Computed values

TiTaGe2Si2 (No. 12); PBEsol; DOS near E_F (about ±0.2 eV): 0.483 states/eV per atom; VRH shear modulus G: 106.0 GPa; VRH-averaged elastic modulus E: 258.1 GPa; Drude ħω_p (rms average over x, y and z): 5.108 eV; orientation-averaged ρλ product: 11.50 10⁻¹⁶ Ω m²; Poisson's ratio (Hill): 0.217
nickel indium phosphide Ni5InP (No. 123); HSE12+SOC; DOS near E_F (about ±0.2 eV): 0.130 states/eV per atom
Ti-Pd compound Ti8Pd (No. 139); HISS; DOS near E_F (about ±0.2 eV): 1.163 states/eV per atom
silver platinum antimonide AgPtSb (No. 216), lattice parameters set to CuPtSb values; rSCAN; DOS near E_F (about ±0.2 eV): 0.394 states/eV per atom; average Fermi velocity: 10.36 10⁵ m/s
B2 MnRh, lattice parameters set to RhGa values; PBEsol; DOS near E_F (about ±0.2 eV): 0.770 states/eV per atom; average Fermi velocity: 4.094 10⁵ m/s; spin polarization near the Fermi level: 77.28 %; maximum local spin moment: 3.442 μ_B [lab value: unstrained MnRh (tetragonal CuAu (L1_0) type, P4/mmm): ordered moment = 2.3 μB (for Mn, 77 K, neutron diffraction)]
titanium platinum telluride Ti6PtTe2 (No. 189); r2SCAN; DOS near E_F (about ±0.2 eV): 0.623 states/eV per atom
Cu-Sn compound Cu5Sn2 (No. 123), lattice parameters set to Pt5Sn2 values; r2SCAN; DOS near E_F (about ±0.2 eV): 0.333 states/eV per atom
Zr2SSeTe2 (P3m1); HSE06+D3(BJ); DOS near E_F (about ±0.2 eV): 0.179 states/eV per atom
HgAu2GeTe4 (No. 121); TPSS; DOS near E_F (about ±0.2 eV): 0.134 states/eV per atom
BaCuAs2 (Cmcm), -1.5% biaxial strain in the (001) plane, other dimensions held; HSE12; DOS near E_F (about ±0.2 eV): 0.202 states/eV per atom
Y-Ru-Au compound Y3Ru2Au (No. 123), under uniaxial strain of +1.5% in the [100] direction; r2SCAN-L; DOS near E_F (about ±0.2 eV): 0.548 states/eV per atom; strain energy: 1.913 meV/atom; uniaxial stress (+ tensile, − compressive): 1.810 GPa
anti-NiAs-type niobium nitride, uniaxial ε_[0001] = +1.6%, ε_⊥ = 0; HSE12; DOS near E_F (about ±0.2 eV): 0.108 states/eV per atom; strain energy: 6.114 meV/atom; uniaxial stress (+ tensile, − compressive): 11.44 GPa
titanium zinc oxide Ti3ZnO (No. 194); r2SCAN; DOS near E_F (about ±0.2 eV): 0.857 states/eV per atom
Ca4AgZn (P4/mmm); HSE06; DOS near E_F (about ±0.2 eV): 0.727 states/eV per atom
Sc-Pb compound Sc2Pb (No. 194), lattice parameters set to Sc2Sn values; HSE12+SOC; DOS near E_F (about ±0.2 eV): 1.027 states/eV per atom
AlGa3AsSb3 (No. 156); r2SCAN+SOC; DOS near E_F (about ±0.2 eV): 0.023 states/eV per atom
Sr-Sc-Pt-Ga compound SrScPt2Ga4 (No. 38); OFR2; DOS near E_F (about ±0.2 eV): 0.494 states/eV per atom
GaSc4PS2 (No. 10); PBEsol; DOS near E_F (about ±0.2 eV): 0.311 states/eV per atom; VRH shear modulus G: 52.95 GPa; VRH-averaged elastic modulus E: 134.0 GPa; Poisson's ratio (Hill): 0.265; polycrystalline P-wave velocity: 6.472 km s⁻¹; transverse elastic wave velocity in the polycrystal: 3.658 km s⁻¹
FeNi4 (I4/m); HISS (remark: doubtful: it relaxed to a cell whose proportions differ from the given one's by over 8%); DOS near E_F (about ±0.2 eV): 0.255 states/eV per atom; spin polarization near the Fermi level: -18.39 %; maximum local spin moment: 3.457 μ_B
Sc-Ru-Ga compound ScRuGa (No. 63); PBEsol; DOS near E_F (about ±0.2 eV): 0.358 states/eV per atom; VRH shear modulus G: 54.66 GPa; VRH-averaged elastic modulus E: 138.2 GPa; Drude ħω_p (rms average over x, y and z): 2.187 eV; orientation-averaged ρλ product: 38.75 10⁻¹⁶ Ω m²; Poisson's ratio (Hill): 0.264
AlGa3As3N (No. 160); PBEsol; DOS near E_F (about ±0.2 eV): 0.080 states/eV per atom
niobium tungsten titanium carbide NbWTiC3 (No. 156); BEEF-vdW; DOS near E_F (about ±0.2 eV): 0.505 states/eV per atom
Ti-Cr-Ru-Ir compound TiCrRu5Ir (No. 38); WC; DOS near E_F (about ±0.2 eV): 1.039 states/eV per atom
Ir-Rh-Ag-Ga compound IrRhAgGa (No. 216); MS2; DOS near E_F (about ±0.2 eV): 0.946 states/eV per atom; average Fermi velocity: 3.816 10⁵ m/s